First-principles data

Compound, Space group, Method, Result
Li2PbNpS4, P2/m, DFT (r2SCAN), b-axis electron effective mass 3.2 m0
Ba2LaAg5S6, C2/m, DFT (r2SCAN), b-axis electron effective mass 0.45 m0; effective electron mass at 11° to the a direction 0.60 m0; electron effective mass me* at 11° from the (001) normal 3.6 m0
Zr8Ni3Au, C222, DFT (r2SCAN), calculated energy band gap 0.00 eV
Ca2BiMnO6, C2/m, r²SCAN+U, formation energy from the elements -2.25 eV per atom
V5Mn6Ge, Cmmm, DFT (r2SCAN), net magnetization 0.37 T; spin polarisation P(EF) 64 %
Ag2GaGeSe4, I-4, r²SCAN+rVV10, R at λ = 450 nm 32 %; R at λ = 550 nm 30 %; R at λ = 633 nm 25 %; R at λ = 650 nm 24 %
La21Mn8C12Sb7, Fm-3m, DFT (r2SCAN), optical absorption per unit volume of a small spherical particle in water between 400 and 700 nm 14 μm²/μm³; optical absorption per unit volume of a small spherical particle in water between 700 and 1350 nm 6.7 μm²/μm³
K2Cu2ZrTe4, C222, hybrid DFT (HSE06), calculated minimum direct energy gap 1.90 eV; calculated fundamental gap including spin–orbit effects 1.72 eV; calculated minimum vertical band gap in the presence of SOC 1.88 eV
Rh5GaAl2, Pbam, DFT (r2SCAN), 4d orbital population per Rh atom (occupied states) 8.3; centre of gravity of the occupied Rh 4d states with respect to the Fermi energy -2.65 eV; 4s orbital population per Ga atom (occupied states) 1.0; centre of gravity of the occupied Ga 4s states with respect to the Fermi energy -7.46 eV; 4p orbital population per Ga atom (occupied states) 2.1; centre of gravity of the occupied Ga 4p states with respect to the Fermi energy -3.92 eV
Ta4Mn, I4/m, DFT (r2SCAN), stiffness coefficient c11 300 GPa; stiffness coefficient c12 174 GPa; stiffness coefficient c13 170 GPa; stiffness coefficient c33 329 GPa; stiffness coefficient c44 69.0 GPa; stiffness coefficient c66 69.1 GPa
Rh2Pt2Cu, C2/m, DFT (r2SCAN), orbital-resolved DOS at EF for Rh 4d (eV⁻¹ per Rh atom) 1.76; orbital-resolved DOS at EF for Pt 5d (eV⁻¹ per Pt atom) 0.94; orbital-resolved DOS at EF for Cu 3d (eV⁻¹ per Cu atom) 0.43
pyrochlore-type indium pyrosilicate, -, r²SCAN shifted to the HSE06 gap, photon energy hν at the 10 per micron onset of direct absorption 5.52 eV; direct optical absorption coefficient α at λ = 589 nm 0.00 per μm; maximum theoretical PV efficiency for a 0.5-micrometer-thick absorber (direct absorption only) 0.0 %